Computed values

[r2SCAN+SOC] WIr₂In(110) surface [P4/mmm], thickness t = 16.1 Å: electron work function = 4.67 eV
[PBEsol] AuCu₄Zn₄ [I4/mmm]: formation energy from the elements = -0.10 eV/atom
[PET-OMat-S (machine-learned potential)] HfRuPtSi₂(100) surface [I4̄m2], thickness t = 3.9 Å: surface energy = 1.80 J m⁻²
[PBEsol] Zr₂Fe₃Rh [P6₃/mmc], neutral antisite Zr on the Fe sublattice (ZrFe), 36-atom host supercell, chemical potentials taken from the elemental phases (remark: doubtful): formation energy E_f = 1.09 eV